Simulation summary

Compound	System	Theory	Remark	A_iso(¹³⁹La) [MHz]	¹³⁹La dipolar hyperfine term A_dip (A∥ = A_iso + 2A_dip) [MHz]
A-lanthanum oxide	(Si_La + H_i) complex, charge +1, spin 1/2, about C1 symmetry, nucleus: La with 7 O at 2.34 to 2.75 Å, 6.74 Å from the atom with the most spin	DD-PBE0 on HSE06 geometries	hardly checked against measurements for such a metal; this charge is never the stable one; probably depends on the cell's size; the orbital term is left out, and may be large; the isotropic part lacks core polarization	24.7	-0.38